DFT results

## amorphous gallium-zinc oxide (5:1 Ga:Zn), Ga atom (with a share of the trapped electrons; neighbours O at 1.88, 1.91 and 1.96 Å; nearest metal Zn at 2.36 Å; 3.47 Å from the defect) at interstitial H (charge -1; as a hydroxyl; nearest metals Zn at 2.2 Å, Ga at 2.6 Å, Ga at 2.7 Å, Ga at 2.8 Å and Ga at 2.9 Å)
LAK ΔSCF on r²SCAN geometries results
remark: not checked against measurements; a learned potential made the glass; metals trap two of the electrons; includes a lasting rearrangement of the glass; without the cell's charged background, about 0.2 eV higher per unit of positive charge
Ga 2p XPS binding energy shift vs. the mean over Ga atoms in the defect-free film: -0.59 eV